| Formula | Symmetry | Functional | Volume [Å³/atom] |
|---|---|---|---|
| Sr2PtCu3 | R-3m | GGA-PBEsol | 18.5 |
| InGa2B2As5 | R3m | PET-OMAD-S (machine-learned potential) | 19.9 |
| SrCaIr<sub>2</sub>Si<sub>2</sub> | P4mm | MS-PBEl | 22.4 |
| Ti<sub>3</sub>Zn<sub>2</sub>Ga | P-3m1 | r2SCAN+SOC | 15.3 |